First-principles data

| formula | space group | system | method | remark | result |
|---|---|---|---|---|---|
| orthorhombic ordered Sn₀.₅Ge₀.₅O₂ | Cmmm | ε_[010] = +2.4%, uniaxial | DFT-r2SCAN | - | volume 10.9 Å³ per atom |
| rhombohedral Fe₅NiO₈ (iron nickel oxide) | R-3m | - | DFT-PBE | not the ground state; doubtful | magnetic moment 0.71 μB per atom |
| As2STe2 | - | sheet | PBE+D3(BJ) | doubtful | ionization energy 5.80 eV |
| orthorhombic HfSnO₄ (hafnium tin oxide) | Cmmm | - | DFT-PBEsol | doubtful: it includes the strain energy of another functional's geometry | energy relative to the P-4m2 structure -67.32 meV/atom |
| trigonal ordered Cd₀.₅Hg₀.₅Te | P3m1 | - | Stillinger-Weber (force field) | without LO-TO splitting | highest zone-center phonon 198 cm⁻¹ |
| monoclinic RuIr₃Si₈ (ruthenium iridium silicide) | C2/m | - | DFT-PBEsol | - | density 8.237 g/cm³; mean distance to the nearest neighbour 2.442 Å; lattice constant a 13.31 Å; lattice constant b 3.991 Å; lattice constant c 6.954 Å; β of the conventional cell 99.92 ° |
| orthorhombic Cu1 Mn1 Se1 Te1 | Fmm2 | - | rev-vdW-DF2 | not the ground state | largest spin moment on one atom 3.310 μB |
| monoclinic As1 Ni2 P1 S2 | P2₁ | - | PET-OMat-S (machine-learned potential) | - | volume 14.8 Å³ per atom |
| trigonal InGaAl₂N₄ (indium gallium aluminum nitride) | P3m1 | (0001)-plane biaxial strain: +1% | DFT-PBE | - | lattice constant a 3.283 Å; lattice constant c 10.62 Å; density 4.937 g/cm³; mean distance to the nearest neighbour 1.949 Å; shortest distance from Al to its first shell of neighbours 1.883 Å; longest distance from Al to its first shell of neighbours 1.974 Å |
| orthorhombic ordered TlCl₀.₅I₀.₅ | Amm2 | ε_[100] = -3%, uniaxial | GLLB-SC | - | hole mass (harmonic mean over directions) 0.367 m_e |
| tetragonal Pb₂AlTaO₆ (lead aluminum tantalum oxide) | P4/mmm | (001)-plane biaxial strain: +1% | PET-OMAD-S+D3(BJ) (machine-learned potential) | - | volume 12.1 Å³ per atom |
| hexagonal intermetallic CoAg | P-6m2 | ε_[1-100] = -3.6%, uniaxial | DFT (LDA) | - | density of states within about 0.2 eV of the Fermi level 1.292 states/eV per atom; mean Fermi velocity 2.725 10⁵ m/s; spin polarisation near the Fermi level -76.09 %; largest spin moment on one atom 1.665 μB |